DFT-PBEsol run on Mg2GeSiN4 (Pc) finished: formation energy = -0.97 eV per atom
DFT-PBEsol run on InGaSbBi(11-20) surface (R3m), 9.1-Å-thick slab finished: electron affinity = 3.94 eV
DFT-PBEsol run on MoN (P6_3/mmc), V(N)⁰ center, 32-atom host supercell finished: density of states within about 0.4 eV of the Fermi level = 0.429 states/eV per atom
r²SCAN+SOC run on TiS (P6_3/mmc), Mo(Ti) center, 1/18 substitution finished: density of states within about 0.4 eV of the Fermi level = 0.619 states/eV per atom
DFT-PBEsol run on CdHgZnTe3 (Imm2) (remark: doubtful: the gap is so narrow that the bands may be inverted) finished: hole mass (harmonic mean over directions) = 0.069 m_e
DFT-PBE run on NiSi, (001)-oriented film, approximately 11 Å thick, with Pd on the outermost Ni sites finished: density of states within about 0.2 eV of the Fermi level = 0.321 states/eV per atom
DFT-HSE06 run on TiO2-II (Pbcn), (001) surface, 7.3 Å film finished: calculated smallest direct gap = 3.641 eV [measured: bulk TiO2 (anatase, I41/amd): smallest direct gap = 3.5 eV]
DFT-PBEsol run on SrAgSF (P4/nmm), Lu(Sr) center, 1/8 substitution finished: lattice constant a = 4.002 Å, lattice constant c = 8.948 Å, mean distance from the doped site to its 4 nearest neighbours = 2.234 Å, change in volume per atom = -1.451 %
vdW-DF-cx run on Cu6SeS5 (P3m1), V(Cu)⁰ center (site 6 of 6), 36-atom host supercell finished: density of states within about 0.4 eV of the Fermi level = 0.396 states/eV per atom
DFT-PBE run on L12 AlCu3(1 1 1) surface, 8.5-Å-thick slab finished: mean distance to the nearest neighbour = 2.588 Å, distance between the film's outermost nuclei = 6.569 Å, shortest distance between two atoms = 2.582 Å
DFT-PBEsol run on Zintl phase NaTl(0 0 1) surface, 9.6-Å-thick slab (remark: doubtful) finished: density of states within about 0.2 eV of the Fermi level = 0.736 states/eV per atom
DFT-PBE run on NiCuAl2(1 1 0) surface (P4/mmm), 10.2-Å-thick slab finished: density of states within about 0.2 eV of the Fermi level = 0.355 states/eV per atom
DFT-r2SCAN run on LaGeSn (I-4m2), (100) surface, 6.5 Å film finished: density of states within about 0.2 eV of the Fermi level = 0.502 states/eV per atom
DFT-PBE run on rock-salt LaSe (Fm-3m), C(i)⁰ center, 32-atom host supercell finished: largest shift of a host atom = 0.354 Å
HSEsol run on Sb3GaSe4Te2, 2D slab (remark: doubtful) finished: ionization potential = 5.56 eV
DFT-PBE run on ordered Ba0.5Sr0.5 (Pm-3m) finished: volume = 59.0 Å³ per atom
DFT-PBEsol run on Zn3SeTe2 (I-4m2), V(Te)⁰ center, 30-atom supercell, referenced to the pure elements finished: formation energy = 2.92 eV
PBE+D3 run on Rb3As5O9 (P31m), Si(As) center (site 1 of 2), 1/10 substitution finished: net spin moment of the cell = 1.003 μB, largest spin moment on one atom = 0.232 μB
HSEsol run on BiAsSeTe2, 2D slab (remark: doubtful) finished: electron affinity = 4.90 eV
PBE0 run on BaSrNBr (R3m), C(N) center, 1/7 substitution finished: calculated gap between filled and empty levels = 2.255 eV, net spin moment of the cell = 1 μB, largest spin moment on one atom = 0.626 μB
DFT-r2SCAN run on Zn2Cd2Se2STe (Pmm2) finished: density = 5.337 g/cm³, mean distance to the nearest neighbour = 2.498 Å, lattice constant a = 4.184 Å, lattice constant b = 8.368 Å, lattice constant c = 5.983 Å, mean distance from Cd to its 4 nearest neighbours = 2.659 Å
r²SCAN+SOC run on TaWMo2 (Cmm2), (010) surface, 9.1 Å film (remark: doubtful: it includes the strain energy of another functional's geometry) finished: surface energy = 3.06 J/m²
MACE-MPA-0 (machine-learned potential) run on ordered NiGe0.5Si0.5 (Pmm2) finished: elastic constant C44 = 74.99 GPa, Poisson's ratio (Hill average) = 0.344, longitudinal speed of sound in a polycrystal = 5.603 km/s, transverse speed of sound in a polycrystal = 2.735 km/s, elastic Debye temperature = 395.5 K
DFT-r2SCAN run on Nb2CrB2 (P4/mbm), V(Nb)⁰ center, 30-atom host supercell finished: density of states within about 0.4 eV of the Fermi level = 0.435 states/eV per atom